formula, space group, functional, volume [Å³ per atom]
CsPbGeO3F, P-6m2, SevenNet-0+D3(BJ) (machine-learned potential), 21.4